When hexagonal AlAgO2 (space group P63/mmc) (+0.75% uniaxial deformation along [1-100]) is calculated with OFR2, the strain energy Es is 0.470 meV atom⁻¹ and the stress along the uniaxial loading direction (positive for tension) is 1.966 GPa.